aqueous conversion of [HfF4(H2O)4] (dodecahedral, singlet) to [HfF4(H2O)3] (capped trigonal prismatic, singlet), balanced by liquid water by r2SCAN-D4/SMD//B3LYP-D4 with no outer waters (remark: not checked against measurements) => standard Gibbs energy change at 25 °C -10.6 kJ/mol